DFT results

Crystal & Space group & System & Functional & Remark & Result \\
\hline
tetragonal La$_2$NiGaC & No. 123 & - & hybrid DFT (HSE06) & - & lowest q = 0 optical phonon frequency ν$_{opt}$ (minus sign if imaginary) 45.47 1/cm \\
BaSrMgMoO6 & F-43m & - & DFT (PBEsol) & - & lowest q = 0 optical phonon frequency ν$_{opt}$ (minus sign if imaginary) -67.61 1/cm; average electronic part of the relative permittivity 4.928; zero-frequency electronic refractive index (directional average) 2.220; linear birefringence (e-ray index minus o-ray index) 0.000 \\
monoclinic Cu$_2$Ga$_2$Se$_3$S & No. 5 & - & DFT (LDA) & - & lowest q = 0 optical phonon frequency ν$_{opt}$ (minus sign if imaginary) 69.74 1/cm \\
tetragonal V$_2$MoAu & No. 123 & - & hybrid DFT (HSE06) & - & lowest q = 0 optical phonon frequency ν$_{opt}$ (minus sign if imaginary) 118.8 1/cm \\
tetragonal Zr$_8$In & No. 139 & lattice parameters set to Ti$_8$In values & DFT (PBEsol) & - & lowest q = 0 optical phonon frequency ν$_{opt}$ (minus sign if imaginary) 88.50 1/cm \\
trigonal WMo$_3$Se$_4$Te$_4$ & No. 156 & applied [1-100]–[11-20] shear of +3.38% & rVV10 & - & lowest q = 0 optical phonon frequency ν$_{opt}$ (minus sign if imaginary) 14.65 1/cm \\
tetragonal Hf$_2$Rh & No. 140 & - & MACE-MPA-0 (machine-learned potential) & - & lowest q = 0 optical phonon frequency ν$_{opt}$ (minus sign if imaginary) 61.90 1/cm \\
rhombohedral Ca$_2$Pt$_3$Au & No. 166 & - & DFT (PBEsol) & - & lowest q = 0 optical phonon frequency ν$_{opt}$ (minus sign if imaginary) 54.37 1/cm \\
monoclinic CsC$_2$O$_2$ & No. 12 & +1.2% [010] uniaxial strain & DFT (r2SCAN) & - & lowest q = 0 optical phonon frequency ν$_{opt}$ (minus sign if imaginary) 54.30 1/cm; average electronic part of the relative permittivity 2.650; zero-frequency electronic refractive index (directional average) 1.628 \\
hexagonal CdTe & - & - & AM05 & - & lowest q = 0 optical phonon frequency ν$_{opt}$ (minus sign if imaginary) 30.81 1/cm \\
orthorhombic Ba$_4$Pd$_4$Te$_3$Se & No. 44 & - & PET-OMat-S (machine-learned potential) & - & lowest q = 0 optical phonon frequency ν$_{opt}$ (minus sign if imaginary) 50.72 1/cm \\
cubic TiTaNbIr & No. 216 & under biaxial strain of -0.5% in the (001) plane & PET-MAD-S 1.6 (machine-learned potential) & - & lowest q = 0 optical phonon frequency ν$_{opt}$ (minus sign if imaginary) 127.6 1/cm \\
rhombohedral NbS$_2$ & No. 166 & at a pressure of 1 GPa & r2SCAN+D3(BJ) & - & lowest q = 0 optical phonon frequency ν$_{opt}$ (minus sign if imaginary) 226.0 1/cm \\
kotulskite (PdTe) & P63/mmc & - & hybrid DFT (HSE06) & - & lowest q = 0 optical phonon frequency ν$_{opt}$ (minus sign if imaginary) 76.22 1/cm \\
CdI2-type HfTe$_2$ & - & at a pressure of 1.5 GPa & rev-vdW-DF2 & - & lowest q = 0 optical phonon frequency ν$_{opt}$ (minus sign if imaginary) 95.82 1/cm \\
ScIn2AlN4 & R-3m & - & DFT (r2SCAN) & - & lowest q = 0 optical phonon frequency ν$_{opt}$ (minus sign if imaginary) 95.42 1/cm; lattice thermal conductivity (κ$_{xx}$ + κ$_{yy}$ + κ$_{zz}$)/3 at 300 K 6.372 W/m-K; lattice thermal conductivity perpendicular to the c axis at 300 K 6.805 W/m-K; c-axis κ$_{lat}$ at 300 K 5.507 W/m-K; isotopically pure lattice thermal conductivity κ$_{pure}$ at 300 K, averaged over x, y and z 6.376 W/m-K \\
ScZrRhCu & F-43m & +1.5% biaxial strain in the (001) plane & hybrid DFT (HSE06) & - & lowest q = 0 optical phonon frequency ν$_{opt}$ (minus sign if imaginary) 62.89 1/cm \\
monoclinic CsRbAuF$_6$ & No. 8 & - & DFT (PBEsol) & - & lowest q = 0 optical phonon frequency ν$_{opt}$ (minus sign if imaginary) 53.32 1/cm \\
trigonal NiS$_2$ & No. 164 & - & rVV10 & - & lowest q = 0 optical phonon frequency ν$_{opt}$ (minus sign if imaginary) 215.9 1/cm \\
Bi2O2Se & I4/mmm & +2% biaxial strain in the (100) plane & HISS & - & lowest q = 0 optical phonon frequency ν$_{opt}$ (minus sign if imaginary) -52.15 1/cm \\
monoclinic CsRbThGeS$_4$ & No. 10 & - & DFT (r2SCAN) & - & lowest q = 0 optical phonon frequency ν$_{opt}$ (minus sign if imaginary) -110.3 1/cm \\
orthorhombic CuZn$_2$Ge & No. 25 & - & PET-OMAD-S (machine-learned potential) & doubtful: it relaxed to a cell whose proportions differ from the given one's by over 8% & lowest q = 0 optical phonon frequency ν$_{opt}$ (minus sign if imaginary) 55.89 1/cm \\
tetragonal MoNi$_2$Al & No. 123 & applied [110]–[001] shear of +4.5% & PET-OMat-S (machine-learned potential) & - & lowest q = 0 optical phonon frequency ν$_{opt}$ (minus sign if imaginary) 148.8 1/cm \\
tetragonal MgScV$_2$N & No. 123 & - & PET-MAD-S 1.6 (machine-learned potential) & - & lowest q = 0 optical phonon frequency ν$_{opt}$ (minus sign if imaginary) 182.8 1/cm \\